Simulation summary

Within r2SCAN+rVV10, the reaction O-H* + HfCp(OMe)3 → O-Hf(C5H5)(OMe)2* + MeOH (HfCp(OMe)3 = (cyclopentadienyl)trimethoxohafnium) at a full inhibitor layer of acetic acid (bound by AcOH + OH* → C2H3O2* + H2O; 3.4 per nm²) on OH-terminated amorphous SiO₂ (4.1 OH nm⁻²) (1.45 nm² supercell) (remark: one patch of a glass that a learned potential made; the slab has a lower form) is found to have a Bader charge of the reacting H atom at the transition state of 0.66 e and a Bader charge of the reacting Hf atom at the transition state of 2.56 e.
The reaction O-H* + Hf(MeCp)2Me(OMe) → O-Hf(MeCp)2Me* + MeOH (Hf(MeCp)2Me(OMe) = methoxo(methyl)bis(methylcyclopentadienyl)hafnium) at a full inhibitor layer of bis(dimethylamino)dimethylsilane (bound by SiMe2(NMe2)2 + H* → SiC4H12N* + C2H7N; 1.7 per nm²), less one molecule per cell, on OH-terminated amorphous HfO₂ (6.7 OH nm⁻²) (1.19 nm² supercell) was studied in r2SCAN+rVV10 (remark: one patch of a glass that a learned potential made), where its Bader charge of the reacting H atom at the transition state equals 0.65 e and its Bader charge of the reacting Hf atom at the transition state equals 2.27 e.
Within r2SCAN+rVV10, the reaction N-H* + Mo(NMe2)4 → N-Mo(NMe2)3* + HNMe2 (Mo(NMe2)4 = tetrakis(dimethylamido)molybdenum) at a full inhibitor layer of acetic acid (bound by AcOH + NH2* → C2H3O2* + NH3; 4.3 per nm²) on amorphous Si₃N₄ with surface densities of 4.3 NH₂ and 4.3 NH per nm² (1.16 nm² supercell) (remark: one patch of a glass that a learned potential made; the slab has a lower form) is found to have a Bader charge of the reacting H atom at the transition state of 0.51 e and a Bader charge of the reacting Mo atom at the transition state of 1.97 e.